{"formula": "alpha-Al2O3", "sg": "R-3c", "case": "Ca on Al's site next to Ge on Al's site, charge -1, spin 1/2, about C3 symmetry, nucleus: O with 4 Al at 1.82 to 2.00 Å, 4.23 Å from the atom with the most spin, mean of 3 alike", "xc": "r2SCAN on HSE06 geometries", "remark": "this charge is never the stable one; in a test radical the isotropic part was over 25% off the all-electron value", "¹⁷O Fermi contact term [MHz]": -6.83, "¹⁷O anisotropic HFCC A_aniso (A∥ = A_iso + 2A_aniso) [MHz]": -0.84}
{"formula": "(0001)-oriented wurtzite AlN between shorted (111)-oriented platinum electrodes", "case": "8 cation planes thick, fcc Pt strained to fit the film, abrupt single-domain model, with 1/3 H added for each outermost cation at its top interface, polarized toward the top interface, at the interface that the polarization points toward", "xc": "r2SCAN+rVV10", "remark": "not checked against measurements; an electrode reconstructed", "interfacial separation (outermost film cations to first electrode plane) [Å]": 2.40, "rumpling of the electrode's first atomic plane [Å]": 0.15, "areal Bader charge density of the nearer half of the electrode [e/nm²]": -6.55, "avg. Bader charge, outermost film H [e]": -0.06, "avg. Bader charge, outermost film N [e]": -2.36, "maximum vertical offset Δz of the film's H from its outermost cations (positive toward the electrode) [Å]": 1.60}
{"formula": "hydrogenated amorphous silicon carbide (SiC:H) with 42% H (modelled as Si40C44H60)", "case": "reaction Si-CH3 + HBr → Si-Br + CH4 of one molecule with one Si-CH3 bond, at one 1.86 Å bond picked as typical, with the attacked Si bonded to 4 C, and the leaving C to 3 H and 1 Si at angles of 107°, 113° and 114° to the bond", "xc": "PBE0-D3(BJ) on r2SCAN+rVV10 geometries", "remark": "the glass is a bond-switching model; the highest of 2 saddles", "calculated zone-centre energy gap of the cell at the reaction's saddle point [eV]": 2.69}
{"formula": "gas-phase dissociation WCl5(py)⁻ → WCl4(py)⁻ + Cl", "case": "py: pyridine", "xc": "ωB97M-V//ωB97X-D3(BJ)", "remark": "not checked against measurements", "dissociation energy D_0 [eV]": 3.89}
{"formula": "InSb (space group F-43m) doped with 9.0×10²⁰ cm⁻³ Be occupying 6.25% of the In sublattice", "case": "periodically arranged neutral impurities, cell dimensions from r2SCAN+rVV10 for the undoped crystal, no spin-orbit interaction", "xc": "DFT (r2SCAN)", "remark": "not checked against measurements", "Fermi level position below the VBM in a rigid-band model of the undoped host with the same number of holes [eV]": 0.307, "rigid-band density of states at the Fermi level of the undoped host at the same hole concentration [per eV per cm³]": 4.8e+21}
{"formula": "a-GaZnO (Ga:Zn = 1:5)", "case": "O atom (bonded to 1 Ga and 3 Zn; 2.90 Å from the defect) at interstitial H (charge -1; as H on metal; nearest metals Zn at 1.7 Å, Zn at 1.8 Å, Zn at 2.8 Å, Zn at 3.3 Å and Zn at 3.4 Å)", "xc": "HSE06 on r2SCAN geometries", "remark": "such values missed their lab check; a learned potential made the glass; usually not the lowest form at this charge", "C_Q (e²qQ/h) of ¹⁷O [MHz]": -2.78}
{"formula": "polar orthorhombic (Pca21) ZrO2", "case": "(101) orientation, +3% biaxial strain, uniform P reversal, polar ↔ spacer layer exchange", "xc": "r2SCAN+rVV10", "VTS per cation [Å³]": 34.94, "calculated bandgap energy (at the transition state) [eV]": 4.5}
{"formula": "MoCl5 adsorbed on fluorinated bixbyite In2O3(111) with 3.4 bridging F per nm²", "case": "adsorbed without dissociation, 0.56/nm²", "xc": "r2SCAN+rVV10", "remark": "at best metastable, as a reacted form is lower in r2SCAN+rVV10; a bond of the surface opens", "Q_Bader(adsorbate), net [e]": -0.27, "adsorbate-induced shift of the vacuum level [eV]": 0.45, "adsorbate magnetic moment, Hirshfeld spin analysis, magnitude [μ_B]": 1.02}
{"formula": "hexagonal lanthanum sesquioxide", "case": "Co_La, net spin moment: 6 μB for charge +2, 5 μB for charge +1", "xc": "HISS", "remark": "the same atoms are lower as another defect; the spin is unsure; a lower electronic state was found; the host also self-traps holes; such barriers missed their lab check, and real ones can be far lower", "height of the crossing point above the initial-state minimum in the configuration coordinate diagram, hole capture at q = +1 [eV]": 0.00, "Marcus barrier for hole capture in charge state +1 [eV]": 0.00}
{"formula": "hydroxylated anatase TiO2(001) slab with 4.7 terminally bound OH per nm² of surface", "case": "C atom (in C8H19O3Ti; bonded to 3 H and C; one of 6 alike) of the adsorbed product of the step O-Ti(OtBu)3* + H2O → O-Ti(OH)(OtBu)2* + tBuOH (earlier: Ti(OtBu)4 binds at O-H and loses OtBu as tBuOH), surface coverage 0.78 nm⁻²", "xc": "HSE06 ΔSCF on r2SCAN+rVV10 geometries", "remark": "its lab check passed, but had no case like this; the real surface's full reconstruction is left out; the product may have lower forms", "EB(C 1s) (adsorbate-free surface E_vac = 0, calibrated to one experimental line) [eV]": 290.16}
{"formula": "amorphous Al3O3N", "case": "reaction Al-O + H2 → Al-H + H-O of one molecule with one Al-O bond, at one 1.74 Å bond picked for a low transition state, with the attacked Al bonded to 3 O and 1 N, and the leaving O to 3 Al at angles of 117° and 126° to the bond", "xc": "r2SCAN on r2SCAN+rVV10 geometries", "remark": "not checked against measurements; a learned potential made the glass; the search is unsure in glasses with a metal", "relative energy ΔE of the reactant complex (free gas + empty glass = 0) [eV]": 0.70}
{"formula": "adsorbed O2 on bare amorphous HfO2", "case": "adsorbed without dissociation, 0.84/nm²", "xc": "r2SCAN+rVV10", "remark": "not checked against measurements; one small patch, and a learned potential made the glass", "adsorption energy, negative when adsorption is favourable [eV]": -0.39}
{"formula": "surface step Al(CH3)2Cl2* + RuCl3* → Ru(CH3)Cl3* + Al(CH3)Cl2* on the Al/Ru-terminated (110) face of RuAl", "xc": "harmonic transition-state theory on r2SCAN+rVV10//rev-vdW-DF2", "remark": "the same calculation in rev-vdW-DF2 missed its lab check on barriers; close to its periodic image, so may depend on the cell's size; only an estimate, as no saddle converged; the slab's lower magnetic state isn't used", "log10 of the reverse rate coefficient in s⁻¹ per surface site at 300 °C, for unit coverages of the reacting species": 3.2}
{"formula": "gaseous MoCl5(NiPr2)⁺", "case": "doublet, rearranged, cation of: pentachloro(diisopropylamido)molybdenum", "xc": "ωB97X-D3(BJ)", "remark": "the ion is at best metastable", "minimum Mo-Cl distance [Å]": 2.193, "d(Mo–N) [Å]": 2.228}
{"formula": "gas-phase dissociation CoCp(CO)(NCMe) → CoCp(NCMe) + CO", "case": "NCMe: acetonitrile", "xc": "PBE0-D3(BJ)//ωB97X-D3(BJ)", "remark": "not checked against measurements; the double hybrid and the other functionals disagree; a ground state's spin is unsure", "bond dissociation energy at 0 K [eV]": 0.98}
{"formula": "clean InP(110)", "case": "surface P atom (bonded to H and 3 In; 0.4 Å below the adsorbate-free surface's top heavy atom) beside the adsorbed product of the step MeOH → OMe* + H* (MeOH dissociates at a bond to H), surface coverage 0.68 nm⁻²", "xc": "PBEsol ΔSCF on r2SCAN+rVV10 geometries", "remark": "its lab check passed, but had no case like this; the product may have lower forms", "EB(P 2p3/2) (adsorbate-free surface E_vac = 0, calibrated to one experimental line) [eV]": 134.16, "EB(P 2p3/2) − EB(substrate P 2p3/2) [eV]": 0.65}
{"formula": "O interstitial in amorphous In-Ga-O (In:Ga = 3:1)", "case": "site hosting a peroxo group at defect charge 0, one O neighboring Ga at 2.07 Å and In at 2.25 and 2.61 Å, its partner In at 2.05 and 2.19 Å, Fermi level at the bottom of the conduction band, with respect to 1/2 O2", "xc": "DFT (r2SCAN)", "remark": "a learned potential made the glass; not checked against measurements, and a related check on crystals missed; one site in one model; includes a lasting rearrangement of the glass", "charged-state formation energy (q = -2) [eV]": -0.13}
{"formula": "gold dialuminide", "sg": "Fm-3m", "case": "Na in solid solution, chemical potentials bounded by the elemental phases or spontaneous vacancy formation, competing compounds not considered", "xc": "RPBE on r2SCAN geometries", "remark": "the same calculation in r2SCAN missed its lab check", "equilibrium activation energy for diffusion by the Al vacancy mechanism, relative to its most stable site (Au-rich limit) [eV]": 1.48, "equilibrium activation energy Q for diffusion via Al vacancies in the Al-rich limit, measured from its lowest-energy site [eV]": 2.11}
{"formula": "antiferrodistortive strontium titanium trioxide", "case": "Ir_Ti, charge +1, spin 1, about C1 symmetry, nucleus: Ir with 6 O at 1.88 to 1.98 Å, part of the defect and with the most spin", "xc": "hybrid DFT (HSE06)", "remark": "some of the distortion may be the host's own", "atomic spin population (Voronoi partitioning) [electrons]": 1.168, "net s-electron spin within the atom's projector augmented-wave sphere [electrons]": 0.066, "p-projected spin magnetization within the atom's PAW sphere [electrons]": 0.007, "d-projected spin magnetization within the atom's PAW sphere [electrons]": 1.188, "f-projected spin magnetization within the atom's PAW sphere [electrons]": -0.001}
{"formula": "GaF3(01-12) slab with one more GaF3 unit", "case": "reaction Ga(NMe2)2* + F* → GaF(NMe2)2(g) at the added Ga atom (originally bonded to 6 F), in-plane supercell area: 2.01 nm2", "xc": "r2SCAN+rVV10", "remark": "not checked against measurements; a state may be metastable", "ΔE_des of the etch product [eV]": 4.41}
{"formula": "ordered Hf0.5Zr0.5O2", "sg": "Pc", "case": "(F_O + La_Zr) complex, polar orthorhombic phase, Hf and Zr in alternate (001) planes, charge -1, spin 1/2, on the O site with 1 Hf and 2 Zr at a mean 2.11 Å, about C1 symmetry, nucleus: F with 1 Zr at 2.17 Å, 1 Hf at 2.18 Å and 1 La at 2.45 Å, part of the defect, 2.17 Å from the atom with the most spin", "xc": "PBEsol on HSE06 geometries", "remark": "this charge is never the stable one", "atomic spin population (Voronoi partitioning) [electrons]": 0.018}
{"formula": "O vacancy with added H near the amorphous La2O3/amorphous SiO2 interface", "case": "z = 3.1 Å into amorphous La2O3, with z = 0 at interface 1", "xc": "hybrid DFT (HSE06)", "remark": "one site in one model; a lower structure may be missing; the passivant doesn't stay bonded at the defect; includes a wider rearrangement of the stack; not checked against measurements", "energy released on binding a free H atom, with the Fermi level at the valence-band maximum of amorphous La2O3 [eV]": 5.72, "E_bind of H (isolated-atom reference, positive = stable against loss of the atom), EF at mid-gap of amorphous La2O3 [eV]": 3.36}
{"formula": "HfO2-on-GaN heterostructure with (0001) substrate orientation", "case": "Ga atom (bonded to 3 N at 1.92 to 1.95 Å and 1 O at 1.97 Å; 4.0 Å from the defect's centre; 0.9 Å into the GaN from the interface at the Ga face (0001) of GaN) at an O vacancy (charge +2; 2.5 Å into the amorphous HfO2 from the interface at the Ga face (0001) of GaN) in a stack", "xc": "hybrid DFT (HSE06)", "remark": "one small model of the interface", "ground-state IAO charge of Ga [e]": 0.90}
{"formula": "a-In–Ga–Zn–O with cation ratio In:Ga:Zn = 2:1:3", "case": "O atom (neighbours Ga at 1.91 Å (which has 4 O), Zn at 2.02 Å (4 O), Zn at 2.07 Å (4 O), In at 2.21 Å (6 O)), pristine structure from quench run 3", "xc": "DFT (r2SCAN)", "remark": "not checked against measurements; a learned potential made the glass", "ΔEB(O 1s, initial state) with respect to the pristine-film O average [eV]": 0.18}
{"formula": "C", "sg": "Fd-3m", "case": "Cd on C's site, charge -1, spin 1/2, about C3v symmetry, nucleus: C with 4 C at 1.52 to 1.55 Å, 2.29 Å from the atom with the most spin, mean of 3 alike", "xc": "PBEsol on HSE06 geometries", "remark": "a mean over unlike nuclei or directions", "¹³C Fermi contact term a [MHz]": 25.4, "dipolar ¹³C hyperfine coupling constant T (A∥ = a_iso + 2T) [MHz]": 3.50, "atomic spin population (Voronoi partitioning) [electrons]": 0.028}
{"formula": "a-InZnO (In:Zn = 5:1)", "case": "In atom (bonded to 5 O; 2.83 Å from the defect) at an O vacancy holding one H (charge +1; as H on metal; the missing O was bonded to 3 In; nearest metals In at 1.9 Å, In at 2.0 Å, In at 2.1 Å, Zn at 3.5 Å and In at 3.5 Å)", "xc": "LAK on r2SCAN geometries", "remark": "such values missed their lab check, which had only other elements; a learned potential made the glass", "QCC C_Q for In-115 [MHz]": -187}
{"formula": "InF3(01-12)", "case": "ligand transfer F* + GaCl3 → Cl* + GaFCl2, which hands Cl to a top In atom (originally bonded to 6 F), 1.17 nm² cell", "xc": "HSE06-D3(BJ)//r2SCAN+rVV10", "remark": "r2SCAN+rVV10 missed its lab check on barriers; a higher saddle may lie on the way; a more strongly bound state lies off this path", "overall barrier including desorption (largest rise from any state to a later one) [eV]": 1.68}
{"formula": "reaction HfCp2(NH)* → HfCp2* + NH* on Hf/N-terminated HfN(100)", "xc": "harmonic transition-state theory on RPBE//rev-vdW-DF2", "remark": "the barrier may be far too high, as the path may not begin at the reactant's lowest pose", "log10 of the reverse rate coefficient in s⁻¹ per surface site at 300 °C, for unit coverages of the reacting species": 5.6}
{"formula": "H-Ge(111) surface with each top Ge atom singly terminated", "case": "etch step (*Ge)GeH3 → *GeH + GeH2(g) (GeH2 leaving), lateral cell size: 1.25 nm²", "xc": "HSE06-D3(BJ)//r2SCAN+rVV10", "remark": "r2SCAN+rVV10 missed its lab check on barriers; a lower path may exist; the products lie above the transition state; the saddle covers only part of the step", "activation energy [eV]": 1.64, "overall energy barrier (largest increase from any state to a subsequent one, including desorption) [eV]": 2.47}
{"formula": "a-In–Ga–Zn–O with cation ratio In:Ga:Zn = 3:1:1", "case": "O atom (bonded to 3 In and 1 Ga; 3.40 Å from the defect) at an O vacancy with one H 3.4 Å away (charge -1; as H on metal; the missing O was bonded to 2 In, 1 Ga and 1 Zn; the metals nearest to the vacant site are In at 1.9 Å, In at 1.9 Å, In at 2.5 Å, Zn at 2.5 Å and Ga at 3.3 Å)", "xc": "LAK on r2SCAN geometries", "remark": "such values missed their lab check; a learned potential made the glass; metals trap two of the electrons, and in HSE06 such forms are almost never as stable as charge +1", "C_Q (e²qQ/h) of ¹⁷O [MHz]": 2.78}
{"formula": "zirconium(IV) carbide", "sg": "Fm-3m", "case": "W diffusion via vacancies, substitutional on the Zr site, paired with V_Zr", "xc": "RPBE on r2SCAN geometries", "remark": "not checked against measurements; a lower path may be missing; activation energies built on it missed their lab check", "migration energy for three-dimensional diffusion [eV]": 5.73, "energy of the highest solute–vacancy exchange transition state above the lowest-energy solute–vacancy pair [eV]": 5.74}
{"formula": "clean Cu(111) surface", "case": "I atom (bonded to 3 Cu of the surface; one of 3 alike) of reacted SbI3 (split into Sb (on Cu) and 3 × I (on Cu)), surface coverage 1.14 nm⁻²", "xc": "r2SCAN on r2SCAN+rVV10 geometries", "remark": "other products may be lower", "ground-state partial charge on I from Bader analysis [e]": -0.30, "I Bader charge (core-hole state, incl. hole charge) [e]": 0.06, "change in adsorbate Bader electron population from the ground state to the core-hole state (overestimates electron transfer)": 0.76}